Computed values

Crystal, Space group, Case, Method, Remark, Photon energy at which the absorption coefficient reaches 1 μm⁻¹ [eV]
Hf₃GeO₈, I-42m, "gap: HSE06, wavelength: 589, thickness: 500", "r²SCAN with independent particles and HSE06's gap, where absorption reaches 1 per μm", "by direct transitions alone, 0.21 eV above the indirect gap", 6.59
Zn2GaO2N, P63mc, "gap: HSE06, wavelength: 589, thickness: 500", "r²SCAN with independent particles and HSE06's gap, where absorption reaches 1 per μm", -, 2.48